First-principles data

SiO2 (Cc) by r²SCAN -> shear modulus 24 GPa, Young's modulus 52 GPa [expt.: SiO2 (amorphous): Young's modulus 70 GPa (bulk); SiO2 (amorphous, vitreous): shear modulus 31 GPa (298 K)]
YFe3 (R-3m) by r²SCAN -> shear modulus 55 GPa, Young's modulus 142 GPa
Lu2Cu3GaO6 (No. 193) by r2SCAN+U -> shear modulus 43.3 GPa, Young's modulus 118 GPa
Cs2InSb2 (No. 63) by r2SCAN+rVV10 -> shear modulus 9 GPa, Young's modulus 21 GPa